DFT results

Ag1 Cu1 Ni4 Sn2 (space group R-3m) by revPBE → energy of formation -0.03 eV per atom
MgCu2-type LaAl₂ by DFT-r2SCAN → volume 22.4 Å³ per atom
In1 N2 Sc1 (space group R-3m) by DFT-PBEsol → bulk modulus 196 GPa
HfTi3AlN3 (space group P-3m1), +1% uniaxial strain along [0001] by CHGNet 0.3.0 (machine-learned potential) → volume 12.1 Å³ per atom
MgSnN2 (space group R-3m) by DFT-r2SCAN (remark: doubtful: it includes the strain energy of another functional's geometry) → energy of formation -0.44 eV per atom
Co1 Ru1 Sn2 (space group P2₁), +1% biaxial strain in the (010) plane by DFT-PBE → net moment 0.26 μB per atom
Co1 Ni3 Si4 Ti4 (space group Pm), +2% biaxial strain in the (001) plane by DFT-PBE → longest distance from Si to its first shell of neighbours 2.684 Å, strain normal to the (001) plane -1.447 %
Ge2 Hf1 Si2 Ti1 (space group F222), -3% uniaxial strain along [100], other dimensions held by DFT-PBEsol (remark: doubtful) → energy relative to the unstrained cell 13.19 meV/atom
Mn1 O6 Rh1 Sr2 (space group P-3m1) by PBE+U → volume 12.5 Å³ per atom
Co1 Mo2 Ru3 (space group Cm), +1.6% uniaxial strain along [010] by SevenNet-l3i5 (machine-learned potential) → volume 14.2 Å³ per atom
Cd1 Ni3 O4 (space group C2/m), +1.5% shear strain between [100] and [001] by DFT-PBE → density of states within about 0.4 eV of the Fermi level 0.199 states/eV per atom, largest spin moment on one atom 1.550 μB
Au1 S2 Sb1 (space group C2/c), on the lattice of AgSbS2 by DFT-r2SCAN → hole mass (harmonic mean over directions) 0.451 m_e
NaLiNb2O6 (space group R3) by MACE-MPA-0 (machine-learned potential) → volume 12.6 Å³ per atom
Si2CSn (space group R3m), at 2 GPa by DFT-r2SCAN → density of states within about 0.2 eV of the Fermi level 0.257 states/eV per atom, mean Fermi velocity 10.24 10⁵ m/s
InAlN2 (space group R-3m) by DFT-PBEsol → lattice constant a 3.075 Å, lattice constant c 15.27 Å, density 6.762 g/cm³, mean distance to the nearest neighbour 2.139 Å
Co1 Ir2 Si6 (space group P-3m1), +2% uniaxial strain along [1-100] by optB86b-vdW → density of states within about 0.2 eV of the Fermi level 0.335 states/eV per atom, energy relative to the unstrained cell 2.097 meV/atom, uniaxial stress, positive in tension 2.169 GPa